{"formula": "tetragonal CoIrW2", "sg": "#123", "case": "point defect Ni_Co, 1 in every 8 substituted", "xc": "BEEF-vdW", "density of states within about 0.4 eV of the Fermi level [states/eV per atom]": 0.584}